First-principles data

Bi₅Ga₄In₂P (P3m1) by r2SCAN meta-GGA -> density 6.863 g/cm³, mean distance to the nearest neighbour 2.687 Å, lattice constant a 4.470 Å, lattice constant c 22.15 Å, mean distance from the Bi site to its 4 nearest neighbours 2.779 Å
TiWGeSi3 (C2) by r2SCAN meta-GGA -> density 7.608 g/cm³, mean distance to the nearest neighbour 2.514 Å, lattice constant a 4.718 Å, lattice constant b 8.424 Å, lattice constant c 4.870 Å, β of the conventional cell 118.8 °
InLu₂S (R3̄m) by r2SCAN meta-GGA -> density 8.983 g/cm³, mean distance to the nearest neighbour 2.777 Å, lattice constant a 3.696 Å, lattice constant c 23.29 Å, mean distance from the Lu site to its 3 nearest neighbours 2.658 Å
AlTe (R3̄m), R3̄m starting geometry by r2SCAN+D3(BJ) -> density 4.096 g/cm³, mean distance to the nearest neighbour 2.608 Å, lattice constant a 4.092 Å, lattice constant c 25.93 Å, shortest distance from Al to another atom 2.541 Å
W3TiC4 (P-6m2) by r2SCAN meta-GGA -> density 12.83 g/cm³, mean distance to the nearest neighbour 2.181 Å, lattice constant a 2.932 Å, lattice constant c 11.26 Å, mean distance from the Ti site to its 6 nearest neighbours 2.230 Å
Al₃GaN₂Sb₂ (P3m1) by r2SCAN meta-GGA -> density 4.783 g/cm³, mean distance to the nearest neighbour 2.233 Å, lattice constant a 3.118 Å, lattice constant c 17.41 Å, mean distance from the Sb site to its 4 nearest neighbours 3.030 Å
Cd3Sb2S4Te2 (R-3m) by r2SCAN+rVV10 -> density 5.970 g/cm³, mean distance to the nearest neighbour 2.806 Å, lattice constant a 3.998 Å, lattice constant c 58.13 Å, mean distance from the Cd site to its 6 nearest neighbours 2.750 Å
Cs2KLa3Se6 (C2/m) by r2SCAN meta-GGA -> density 4.667 g/cm³, mean distance to the nearest neighbour 3.165 Å, lattice constant a 7.758 Å, lattice constant b 13.43 Å, lattice constant c 8.562 Å, β of the conventional cell 107.6 °
HfPtS₃Se₃Sn (P1) by r2SCAN+rVV10 -> density 6.428 g/cm³, mean distance to the nearest neighbour 2.471 Å, lattice constant a 6.165 Å, lattice constant b 6.303 Å, lattice constant c 6.307 Å, mean distance from S to its 3 nearest neighbours 2.515 Å
HgMgP₄PbSn (I4̄) by r2SCAN meta-GGA -> density 5.396 g/cm³, mean distance to the nearest neighbour 2.545 Å, lattice constant a 5.938 Å, lattice constant c 11.78 Å, mean distance from Sn to its 4 nearest neighbours 2.524 Å, mean distance from Pb to its 4 nearest neighbours 2.621 Å
C₂Ca₃SeSi (Cmmm) by r2SCAN meta-GGA -> density 2.362 g/cm³, mean distance to the nearest neighbour 2.198 Å, lattice constant a 5.445 Å, lattice constant b 11.88 Å, lattice constant c 5.465 Å, mean distance from C to its nearest neighbour 1.709 Å
Se₆Sn₂Te (P3̄1m) by r2SCAN+D3(BJ) -> density 5.743 g/cm³, mean distance to the nearest neighbour 2.727 Å, lattice constant a 6.691 Å, lattice constant c 6.256 Å, mean distance from Se to its 3 nearest neighbours 2.746 Å
SrAgIn2Ge (I4mm) by r2SCAN meta-GGA -> density 6.650 g/cm³, mean distance to the nearest neighbour 2.837 Å, lattice constant a 4.537 Å, lattice constant c 12.07 Å, mean distance from the Ag site to its 5 nearest neighbours 2.767 Å
Mg₄SnZn (P4/mmm) by r2SCAN meta-GGA -> density 3.246 g/cm³, mean distance to the nearest neighbour 2.827 Å, lattice constant a 4.627 Å, lattice constant c 6.721 Å, mean distance from the Zn site to its 8 nearest neighbours 2.811 Å
IrKSe₂ (P3̄m1) by r2SCAN meta-GGA -> density 6.954 g/cm³, mean distance to the nearest neighbour 2.719 Å, lattice constant a 3.862 Å, lattice constant c 7.198 Å, mean distance from the K site to its 8 nearest neighbours 3.352 Å
InPt₃ (Cmmm) by r2SCAN meta-GGA -> density 17.80 g/cm³, mean distance to the nearest neighbour 2.809 Å, lattice constant a 5.663 Å, lattice constant b 7.525 Å, lattice constant c 3.065 Å, shortest distance from Pt to another atom 2.809 Å [experiment: InPt3 (yixunite, Pm-3m): density 18.33 g/cm³ (given as specific gravity)]
SnGeC2 (Cmmm) by r2SCAN meta-GGA -> density 6.125 g/cm³, mean distance to the nearest neighbour 2.029 Å, lattice constant a 8.098 Å, lattice constant b 8.531 Å, lattice constant c 3.381 Å, mean distance from Ge to its 4 nearest neighbours 1.999 Å
Ni6InSb (P-6m2) by r2SCAN meta-GGA -> density 9.754 g/cm³, mean distance to the nearest neighbour 2.537 Å, lattice constant a 5.245 Å, lattice constant c 4.206 Å, mean distance from the Ni site to its 12 nearest neighbours 2.601 Å
CuSc₂Zr₂ (I4/mmm) by r2SCAN meta-GGA -> density 5.312 g/cm³, mean distance to the nearest neighbour 2.946 Å, lattice constant a 3.170 Å, lattice constant c 20.89 Å, mean distance from the Cu site to its 12 nearest neighbours 2.921 Å
AlGaTe₅ (I4̄) by r2SCAN meta-GGA -> density 5.279 g/cm³, mean distance to the nearest neighbour 2.706 Å, lattice constant a 8.175 Å, lattice constant c 6.917 Å, mean distance from Ga to its 4 nearest neighbours 2.650 Å, mean distance from Al to its 4 nearest neighbours 2.650 Å
BeS₅Zn₄ (R3m) by r2SCAN meta-GGA -> density 3.856 g/cm³, mean distance to the nearest neighbour 2.262 Å, lattice constant a 3.740 Å, lattice constant c 45.94 Å, mean distance from the S site to its 4 nearest neighbours 2.294 Å
BiGaSSe₃ (P1) by GGA-PBEsol -> density 5.108 g/cm³, mean distance to the nearest neighbour 2.369 Å, lattice constant a 5.002 Å, lattice constant b 5.862 Å, lattice constant c 6.699 Å, mean distance from the Bi site to its 4 nearest neighbours 2.814 Å
B₂GeO₆Zn (R3̄) by r2SCAN meta-GGA -> density 4.859 g/cm³, mean distance to the nearest neighbour 1.503 Å, lattice constant a 4.586 Å, lattice constant c 14.39 Å, mean distance from the Zn site to its 6 nearest neighbours 2.125 Å
Ag₃CoZn₄ (P4/mmm) by r2SCAN meta-GGA -> density 9.233 g/cm³, mean distance to the nearest neighbour 2.648 Å, lattice constant a 2.878 Å, mean distance from the Co site to its 12 nearest neighbours 2.596 Å
half-Heusler PbPtZr by r2SCAN meta-GGA -> density 12.12 g/cm³, mean distance to the nearest neighbour 2.801 Å, lattice constant a 6.468 Å, mean distance from the Pb site to its 4 nearest neighbours 2.801 Å
HfMo₂Si₂Zr (I4mm) by r2SCAN meta-GGA -> density 8.450 g/cm³, mean distance to the nearest neighbour 2.687 Å, lattice constant a 3.772 Å, lattice constant c 14.30 Å, mean distance from the Mo site to its 8 nearest neighbours 2.666 Å
L12 Ir₃Ti, ε_biax = +1% in the (001) plane by r2SCAN meta-GGA -> density 17.98 g/cm³, mean distance to the nearest neighbour 2.723 Å, shortest distance from Ti to its first shell of neighbours 2.723 Å, longest distance from Ti to its first shell of neighbours 2.750 Å, strain normal to the (001) plane -0.975 %
tetragonal PbTiO3 (P4mm), +1% biaxial strain in the (100) plane by r2SCAN meta-GGA -> density 7.505 g/cm³, mean distance to the nearest neighbour 1.981 Å, shortest distance from O to its first shell of neighbours 1.737 Å, longest distance from O to its first shell of neighbours 1.994 Å, strain normal to the (100) plane -0.744 % [experiment: unstrained PbTiO3 (macedonite, tetragonal perovskite, P4mm): density 7.82 g/cm³]
HgO (P6₃mc) by GGA-PBEsol -> density 10.45 g/cm³, mean distance to the nearest neighbour 2.221 Å, lattice constant a 3.801 Å, lattice constant c 5.499 Å, mean distance from the Hg site to its 4 nearest neighbours 2.268 Å [experiment: HgO (Pnma): density 11.14 g/cm³ (293 K, red form)]
Lu₂MgO₆Si (R3̄) by r2SCAN meta-GGA -> density 8.209 g/cm³, mean distance to the nearest neighbour 1.889 Å, lattice constant a 5.282 Å, lattice constant c 12.52 Å, mean distance from the Lu site to its 3 nearest neighbours 2.184 Å
AgTeTl (P4/nmm) by r2SCAN meta-GGA -> density 8.194 g/cm³, mean distance to the nearest neighbour 3.100 Å, lattice constant a 4.699 Å, lattice constant c 8.073 Å, shortest distance from Ag to another atom 2.920 Å
CaPt2B2C (I4/mmm) by r2SCAN meta-GGA -> density 9.935 g/cm³, mean distance to the nearest neighbour 1.933 Å, lattice constant a 3.825 Å, lattice constant c 10.60 Å, mean distance from the Ca site to its 4 nearest neighbours 2.705 Å